Computed values

Measurements on bulk RhAs (B31, Pnma) find a band gap of 0 eV (a metal, no gap). We ran HSE06 on the (100) surface of MnP-type rhodium monoarsenide (t_film = 5.6 Å) and found that its calculated energy gap is 0.00 eV.

We ran AM05 on the (112̄0) surface of Pt₃Cu (R3̄m, No. 166) (t_film = 5.4 Å) and found that its calculated energy gap is 0.00 eV.